DFT-PBEsol gives the (100) surface of MgZn2Te3 in Imm2 (6.5 Å film) an E$_{vac}$ − E$_{CBM}$ of 3.66 eV. DFT-PBEsol gives a (11-20) film of TaSiC2 (about 10 Å thick (on the ordered crystal's own axes)) an electronic density of states near the Fermi level (within about 0.2 eV) of 0.247 states/eV per atom. DFT-PBE predicts that the tetragonal HfCoNiSi$_{2}$(100) surface in I$\bar{4}$m2 (film 7.5 angstroms in thickness) has a mean nearest-neighbour distance of 2.321 Å, a slab thickness d between the centres of the outermost atoms of 6.021 Å and a shortest interatomic distance of 2.203 Å. optB88-vdW gives monoclinic Sn$_{2}$PtS$_{3}$Se$_{3}$ in Cm (remark: doubtful) an electron effective mass of 0.61 m_e. DFT-r2SCAN predicts that Si$_{Ga}$ in orthorhombic GaAl$_{2}$P$_{3}$ in Imm2 (biaxially strained by -2% in the (100) plane ({110} in cubic notation), substituted fraction 1/5) has a calculated largest E$_{g}$ near the Fermi energy of 1.572 eV and a calculated gap between the highest occupied and lowest unoccupied levels of 0.000 eV. PET-MAD-S 1.6 (machine-learned potential) predicts that cubic Cs$_{3}$RbF$_{4}$ in Pm$\bar{3}$m has a bulk modulus K of 25 GPa. DFT-PBEsol gives Al$_{10}$GaInN$_{6}$P$_{6}$ in P1, No. 1 an average bond length from In to its 4 closest atoms of 2.314 Å. BLYP gives a neutral O interstitial in ZrSiC2 in R3m (64-atom cell, from the pure elements) (remark: doubtful: it includes the strain energy of another functional's geometry) a formation energy of -2.29 eV. DFT (LDA) predicts that an ultrathin sheet of monoclinic Bi$_{2}$Sb$_{4}$Te$_{9}$ in C2/m (layer count 2) has an ionization potential (IP) of 5.03 eV. HSE06@PBE gives cubic B$_{4}$P$_{3}$N in P$\bar{4}$3m a calculated band gap E$_{g}$ of 1.36 eV. r2SCAN+SOC predicts that W$_{Mo}$ in orthorhombic Ti$_{2}$MoSi$_{6}$ in C222 (1 of 4 replaced) has an electronic density of states near the Fermi level (within about 0.4 eV) of 0.286 states/eV per atom. As measured, bulk SnO2 (tetragonal) has a band gap of 3.6 eV (bulk value). DFT-PBE predicts that the trigonal SnO$_{2}$(0001) surface in P3$_{2}$21 (film 6.4 angstroms in thickness) has a calculated band gap E$_{g}$ of 1.38 eV. DFT-PBEsol gives monoclinic ZnAg$_{5}$Sb$_{2}$ in C2 (dopants far apart) a shortest Zn–Zn distance of 4.167 Å. DFT-PBEsol predicts that orthorhombic Mg$_{5}$ZnCdSe$_{7}$ in Imm2 has a V/N of 20.3 Å³/atom. vdW-DF-cx predicts that the hexagonal HfZrN$_{2}$(11$\bar{2}$0) surface in P$\bar{6}$m2 (film 4.7 angstroms in thickness) has a calculated band gap E$_{g}$ of 0.00 eV. DFT-PBEsol predicts that tetragonal ScAlN$_{2}$ in P$\bar{4}$m2 has an average electronic part of the relative permittivity of 5.927. DFT-PBEsol predicts that O$_{N}$ in tetragonal Hf$_{2}$Nb$_{2}$C$_{2}$PN in I4/mmm (1 of 4 replaced) has an a of 4.711 Å, a lattice parameter c of 9.214 Å, a mean dopant–neighbour distance over the 6 closest atoms of 2.422 Å and a volumetric strain based on volume per atom of 0.601 %. DFT-PBEsol predicts that the Ni(110) surface (film 3.7 angstroms in thickness) has an electronic density of states near the Fermi level (within about 0.2 eV) of 1.855 states/eV per atom, a degree of spin polarisation around E$_{F}$ of -82.12 % and a max. atomic spin moment m$_{s}$ of 0.792 μ_B. PET-MAD-S 1.6 (machine-learned potential) gives Pb$_{Sc}$ (site 1 of 2) in monoclinic Sc$_{3}$In$_{2}$N$_{5}$ in C2/m (1 of 9 replaced) a substitution energy E$_{sub}$ of 6.83 eV. PBE+D3(BJ) gives an ultrathin sheet of orthorhombic NdLaTe$_{6}$ in Amm2 (layer count 2) (remark: doubtful) an energy of cleavage of 0.60 J m⁻². DFT (LDA) predicts that a (111) thin film of HfIr$_{3}$ (thickness ~9 Å, V replacing the outermost Hf atoms) has a work function φ of 5.41 eV. DFT-r2SCAN gives La$_{Zr}$ in orthorhombic HfZrO$_{4}$ in Cmmm (1 of 4 replaced) a calculated gap between the highest occupied and lowest unoccupied levels of 0.000 eV. PBE+D3(BJ) gives monoclinic Mg$_{3}$CuCl$_{8}$ in P2/m an a of 5.808 Å, a cell length b of 7.144 Å, a lattice parameter c of 6.211 Å, a ρ$_{calc}$ of 2.706 g/cc, a mean nearest-neighbour distance of 2.466 Å and a ∠(a, c) of the conventional cell of 90.36 deg. DFT-PBEsol gives V$_{In}^{×}$ (next to 4 P) in trigonal In$_{3}$P$_{2}$As in P3m1 (calculated in a cell of 24 atoms) a mean outward relaxation of the nearest neighbours around the defect of -0.225 Å and a greatest distance moved by any host atom of 0.309 Å. DFT-r2SCAN predicts that spinel CdIn$_{2}$O$_{4}$ has a calculated largest E$_{g}$ near the Fermi energy of 1.382 eV and a calculated gap between the highest occupied and lowest unoccupied levels of 1.382 eV. DFT (LDA) predicts that the (010) surface of FeNiB in Ima2 (5.0 Å film) has a net magnetic moment μ of 0.87 Bohr magnetons per atom. DFT-PBEsol predicts that TaNb2CN2 in Immm has an E$_{form}$ of -1.02 eV per atom. DFT-PBEsol predicts that the hexagonal K$_{2}$Be$_{2}$AsP(11$\bar{2}$0) surface in P$\bar{6}$m2 (film 7.6 angstroms in thickness) has an ionization potential (IP) of 3.77 eV. DFT-PBE predicts that the orthorhombic Nb$_{2}$AsP(100) surface in Imm2 (film 8.4 angstroms in thickness) has a calculated band gap E$_{g}$ of 0.00 eV. DFT-PBE gives monoclinic Co$_{2}$NiSi$_{6}$ in C2/m an electronic density of states near the Fermi level (within about 0.4 eV) of 0.248 states/eV per atom. WC predicts that the orthorhombic SnPb$_{2}$Se$_{2}$Te(100) surface in Immm (film 4.3 angstroms in thickness) has an E$_{vac}$ − E$_{CBM}$ of 3.43 eV. PBE+D3(BJ) gives a sheet of Li3AuH4O4 in Cm (1 layer) (remark: doubtful) an E$_{vac}$ − E$_{CBM}$ of 2.73 eV.